Computed values

clean Cu(111) vs. amorphous HfO₂ with 6.7 OH/nm², initial uptake of methoxo(methyl)bis(methylcyclopentadienyl)hafnium after the inhibitor butanethiol (100 Pa; a layer with a one-molecule gap in each cell wherever it stays), precursor pressure of 10 Pa
functional: transition-state theory on r2SCAN+rVV10 (no better than guessing on published processes)
remark: this method missed its lab check on sticking probabilities; first steps on ideal surfaces, not a film's selectivity; one patch of a glass that a learned potential made; this approach missed its lab check on selectivity; uptake on Cu(111) is rough; uptake on HfO2 may be too low
log10 of the uptake rate on Cu(111) over that on HfO2 (150 °C): -33.1
log10 of the uptake rate on Cu(111) over that on HfO2 (250 °C): -27.9